A monovacancy neighboring interstitial H (Va_{Ge}–Hᵢ) in diamond-cubic Ge (space group Fd3̄m, No. 227) (M_tot = 0 μ_B at q = -1, M_tot = 1 μ_B at q = -2) was studied in HSE06 (remark: the spin is unsure; such values missed their lab check), where its relaxation energy (charge -1, from the geometry of charge -2) equals 0.05 eV, its Huang Rhys factor (charge -1, from the geometry of charge -2) equals 5.5, its effective phonon energy (charge -1, along the -1/-2 configuration coordinate) equals 9 meV, its relaxation energy (charge -2, from the geometry of charge -1) equals 0.08 eV, its Huang Rhys factor (charge -2, from the geometry of charge -1) equals 9.1 and its effective phonon energy (charge -2, along the -1/-2 configuration coordinate) equals 9 meV.
Y incorporated on the Al sublattice neighboring a vacant Al site (YAl–VAl) in wurtzite AlN (space group P6₃mc, No. 186) (total magnetic moment 2 μB for q = -1 and 1 μB for q = -2, metastable configuration at q = -2) was studied in HISS (remark: such values missed their lab check), where its relaxation energy (charge -1, from the geometry of charge -2) equals 0.91 eV, its Huang Rhys factor (charge -1, from the geometry of charge -2) equals 17, its effective phonon energy (charge -1, along the -1/-2 configuration coordinate) equals 46 meV, its relaxation energy (charge -2, from the geometry of charge -1) equals 0.92 eV, its Huang Rhys factor (charge -2, from the geometry of charge -1) equals 18 and its effective phonon energy (charge -2, along the -1/-2 configuration coordinate) equals 46 meV.
Ag on Si's site in diamond cubic Si (space group Fd-3m) (net spin 2 μB at charge +1 and 1 μB at charge 0) was studied in DD-r2SCAN (remark: the spin is unsure; such values missed their lab check), where its relaxation energy (charge +1, from the geometry of charge 0) equals 0.07 eV, its Huang Rhys factor (charge +1, from the geometry of charge 0) equals 3.9, its effective phonon energy (charge +1, along the +1/0 configuration coordinate) equals 17 meV, its relaxation energy (charge 0, from the geometry of charge +1) equals 0.08 eV, its Huang Rhys factor (charge 0, from the geometry of charge +1) equals 4.9 and its effective phonon energy (charge 0, along the +1/0 configuration coordinate) equals 17 meV.
Within HSE06, a vacant O site neighboring a vacant O site (VO–VO) in zincite (ZnO) (M_tot = 1 μ_B at q = +1, M_tot = 0 μ_B at q = 0) (remark: one charge is never the lowest (negative U); the pair isn't bound at some charges; such values missed their lab check) is found to have a relaxation energy (charge +1, from the geometry of charge 0) of 0.90 eV, a Huang Rhys factor (charge +1, from the geometry of charge 0) of 51, an effective phonon energy (charge +1, along the +1/0 configuration coordinate) of 14 meV, a relaxation energy (charge 0, from the geometry of charge +1) of 1.02 eV, a Huang Rhys factor (charge 0, from the geometry of charge +1) of 46 and an effective phonon energy (charge 0, along the +1/0 configuration coordinate) of 19 meV.
Within HISS, interstitial Ag in 4H-SiC (space group P63mc) (net spin 1 μB at charge +2 and 0 μB at charge +1, in a metastable form at charge +1) (remark: such values missed their lab check) is found to have a relaxation energy (charge +2, from the geometry of charge +1) of 0.34 eV, a Huang Rhys factor (charge +2, from the geometry of charge +1) of 4.7, an effective phonon energy (charge +2, along the +2/+1 configuration coordinate) of 65 meV, a relaxation energy (charge +1, from the geometry of charge +2) of 0.36 eV, a Huang Rhys factor (charge +1, from the geometry of charge +2) of 4.7 and an effective phonon energy (charge +1, along the +2/+1 configuration coordinate) of 68 meV.
Within DD-r2SCAN, Te incorporated on the O sublattice (TeO) in monoclinic ZrO₂ (at the O site with 4 Zr neighbors (average distance 2.21 Å), spin moment 0 μB in the +6 charge state and 1 μB in the +5 charge state) (remark: it has rearranged away from the named sites; one charge is never the lowest (negative U); an unsure charge correction; such values missed their lab check) is found to have a relaxation energy (charge +6, from the geometry of charge +5) of 1.79 eV and a relaxation energy (charge +5, from the geometry of charge +6) of 2.23 eV.
Within DD-r2SCAN, F incorporated on the O sublattice (FO) in quartz (SiO₂) (space group P3₂21, No. 154) (total magnetic moment 1 μB for q = 0 and 0 μB for q = -1, metastable configuration at q = -1) (remark: one charge is never the lowest (negative U); such values missed their lab check) is found to have a relaxation energy (charge 0, from the geometry of charge -1) of 1.66 eV, a Huang Rhys factor (charge 0, from the geometry of charge -1) of 39, an effective phonon energy (charge 0, along the 0/-1 configuration coordinate) of 37 meV, a relaxation energy (charge -1, from the geometry of charge 0) of 1.71 eV, a Huang Rhys factor (charge -1, from the geometry of charge 0) of 37 and an effective phonon energy (charge -1, along the 0/-1 configuration coordinate) of 41 meV.
Interstitial B (Bᵢ) in m-HfO₂ (M_tot = 0 μ_B at q = -1, M_tot = 1 μ_B at q = -2) was studied in HSE06 (remark: one charge is never the lowest (negative U); such values missed their lab check), where its relaxation energy (charge -1, from the geometry of charge -2) equals 1.49 eV, its Huang Rhys factor (charge -1, from the geometry of charge -2) equals 45, its effective phonon energy (charge -1, along the -1/-2 configuration coordinate) equals 29 meV and its effective phonon energy (charge -2, along the -1/-2 configuration coordinate) equals 33 meV.